Crystal & Symmetry & System & Theory & Remark & Result \\
\hline
Cd$_{2}$Hg$_{3}$S$_{2}$Se$_{3}$ & Cm, no. 8 & - & r²SCAN & - & mean interatomic distance between cadmium and its 4 nearest neighbouring atoms 2.619 Å; mean interatomic distance between mercury and its 4 nearest neighbouring atoms 2.635 Å \\
palladosilicide (dipalladium silicide) & - & - & MACE-MPA-0 (machine-learned potential) & - & bulk modulus B 173 GPa \\
Hf$_{3}$N & R-3c, no. 167 & Zr substitutional on Hf, 1 in 24 & OFR2 & - & density of electronic states g(E) within roughly 0.4 eV on either side of the Fermi level 0.643 states/eV per atom \\
Au$_{8}$Ag & I4/mmm, no. 139 & - & WC & - & density of electronic states g(E) within roughly 0.2 eV on either side of the Fermi level 0.293 states/eV per atom \\
Hf$_{3}$PtS$_{8}$ & P2/m, no. 10 & nanosheet, 1 layer & HSE12 & - & average electron effective mass 0.54 mₑ \\
Ca3MgAg2Tl6Al3 & F222 & - & GGA-PBEsol & - & formation energy -0.12 eV/atom \\
orthorhombic LaGaO3 & Pnma & Al substituting for Ga, 1 in 8 & GGA-PBEsol & - & substitution energy E$_{sub}$ -3.02 eV \\
Sc$_{4}$As$_{3}$Te & Cmmm, no. 65 & I substitutional on Te, 1 in 4 & rev-vdW-DF2 & doubtful: it includes the strain energy of another functional's geometry & substitution energy E$_{sub}$ 0.70 eV \\
Ba6O5F & C2/m & (010) surface, 5.8 Å film & GGA-PBEsol & - & density of electronic states g(E) within roughly 0.2 eV on either side of the Fermi level 0.309 states/eV per atom \\
IrPt$_{2}$S$_{6}$ & C2/m, no. 12 & nanosheet, 1 layer & r²SCAN+D3(BJ) & - & average nearest-neighbor distance ⟨d$_{NN}$⟩ 2.376 Å; distance between the outermost atomic planes 2.529 Å; unit-cell edge length a 3.515 Å; lattice constant b 18.34 Å \\
Rb$_{2}$NaIrCl$_{6}$ & I4/m, no. 87 & neutral missing Cl atom (6-fold site), 30-atom cell & GGA-PBEsol & - & computed largest energy gap near the Fermi level 0.758 eV; computed E$_{gap}$ (HOMO-LUMO) 0.758 eV \\
RhPdZnAl & P4mm, no. 99 & (110) slab, 10.7 Å film & GGA-PBEsol & - & density of electronic states g(E) within roughly 0.2 eV on either side of the Fermi level 0.320 states/eV per atom \\
PtAl3 & Pnma & - & r²SCAN & - & cell volume per atom 16.3 A^3/atom \\
AuCu3-type YTl$_{3}$ & Pm-3m, no. 221 & (111) slab, 8.1 Å film & GGA-PBEsol & - & surface formation energy 0.70 J m⁻² \\
W$_{3}$MoC$_{4}$ & P-6m2, no. 187 & - & HSE06 & - & density of electronic states g(E) within roughly 0.4 eV on either side of the Fermi level 0.120 states/eV per atom \\
Ti$_{4}$ZnN$_{3}$ & P6$_{3}$/mmc, no. 194 & Al substitutional on Zn, 12.5% Al & GGA-PBEsol & - & density of electronic states g(E) within roughly 0.4 eV on either side of the Fermi level 0.447 states/eV per atom \\